Computed values

TaPt5 (space group Cmmm) | r2SCAN | calculated E_g (with SOC): 0.00 eV
Sr4Au2N (space group I4/mmm) | r2SCAN | calculated E_g (with SOC): 0.00 eV
MgHfBi (space group P4/nmm) | r2SCAN | calculated E_g (with SOC): 0.00 eV
Ba2Pt2Au (space group C2/c) | r2SCAN | calculated E_g (with SOC): 0.00 eV
YMn6Sn6 (space group P6/mmm) | r2SCAN | calculated E_g (with SOC): 0.00 eV
β-AuSe | HSE06 | calculated E_g (with SOC): 0.00 eV [observed: band gap = 0.6 eV (α, bulk)]
Rb2U2VSe6 (space group C2/m) | r²SCAN+rVV10 | calculated E_g (with SOC): 0.00 eV
ScIrAu2 (space group P4/mmm) | HSE06 | calculated E_g (with SOC): 0.00 eV
LaSbTe (space group Pnma) | HSE06 | calculated E_g (with SOC): 0.13 eV
Ba4GaSn (space group P-1) | r2SCAN | calculated E_g (with SOC): 0.00 eV
Cs2RbPa2O7 (space group I4/mmm) | r2SCAN | calculated E_g (with SOC): 0.00 eV
La2Rh5Sb2 (space group P4/mmm) | r2SCAN | calculated E_g (with SOC): 0.00 eV
Y5Ir4Ge10 (space group P4/mbm) | r2SCAN | calculated E_g (with SOC): 0.00 eV [observed: band gap = 0 eV (tP38 (Co4Sc5Si10 type), a metal, no gap)]
CoNi4Pt (space group Imma) | r2SCAN | calculated E_g (with SOC): 0.00 eV
PtInSi (space group P4/nmm) | r2SCAN | calculated E_g (with SOC): 0.00 eV
Pt2Zn3Al (space group Fd-3m) | r2SCAN | calculated E_g (with SOC): 0.00 eV